{"formula": "reaction CO* → C* + O* on Al-terminated γ-TiAl(110) precovered with 17.5 Al per nm²", "case": "1.37 nm² of surface per periodic cell", "xc": "rev-vdW-DF2", "C-O bond length in the transition state (breaking bond) [Å]": 1.82, "transition-state imaginary-mode wavenumber with immobile slab atoms, sign dropped [cm-1]": 393, "net Bader charge of the adsorbate at the transition state [e]": -3.28, "zero-point energy correction to the forward activation energy [eV]": -0.03}
{"formula": "the reaction HCO* → CO* + H* on Si-terminated ZrSi2(021) (axes c < a < b)", "xc": "harmonic transition-state theory on optB88-vdW//rev-vdW-DF2", "remark": "the same calculation in rev-vdW-DF2 missed its lab check on barriers", "decadic logarithm of the forward rate coefficient in s⁻¹ at 200 °C": 3.5, "decadic logarithm of the forward rate coefficient in s⁻¹ at 300 °C": 5.2, "decadic logarithm of the forward rate coefficient in s⁻¹ at 400 °C": 6.4, "log10 of the reverse rate coefficient in s⁻¹ per surface site at 300 °C, for unit coverages of the reacting species": 2.6}
{"formula": "GaP", "case": "Nb-on-Ga substitution (Nb(Ga)), μ_tot(q = +1) = 1 μB, μ_tot(q = 0) = 2 μB", "xc": "DFT-HSE06", "remark": "such values missed their lab check", "Franck–Condon shift d_FC in charge state +1, from the geometry of charge state 0 [eV]": 0.12, "mean number of phonons emitted (Huang–Rhys factor) on relaxing in charge state +1 from the charge 0 geometry": 4.4, "effective phonon energy ħΩ in charge state +1, along the +1/0 configuration coordinate [meV]": 25, "Franck–Condon shift d_FC in charge state 0, from the geometry of charge state +1 [eV]": 0.12, "mean number of phonons emitted (Huang–Rhys factor) on relaxing in charge state 0 from the charge +1 geometry": 4.4, "effective phonon energy ħΩ in charge state 0, along the +1/0 configuration coordinate [meV]": 26}
{"formula": "cubic BN", "sg": "F-43m, no. 216", "case": "complex of a Be-on-B substitution and a S-on-N substitution (Be(B)–S(N)), charge 0, atom: B with 3 N at 1.54 Å and 1 S at 1.77 Å, 1.8 Å from the defect", "xc": "r²SCAN ΔSCF", "remark": "such values missed their lab check, which had only other elements", "ΔBE(B 1s) vs. defect-free bulk [eV]": -0.21, "initial-state contribution to the B 1s core-level shift relative to the perfect crystal [eV]": -0.02, "final-state contribution to the B 1s core-level shift relative to the perfect crystal [eV]": -0.19}